DFT results

r2SCAN run on Pd₆AgAlGa (Fmm2, #42) finished: transverse elastic wave velocity in the polycrystal = 2.087 km/s, Debye temperature from elastic wave velocities = 284.9 K